DFT results

Task: estimate the r2SCAN+U result for NaMgNpCl6 in P-31c, no. 163.
Answer: minimum Mg–Cl interatomic distance 2.51 Å, minimum Np–Cl interatomic distance 2.76 Å and minimum Na–Cl interatomic distance 2.87 Å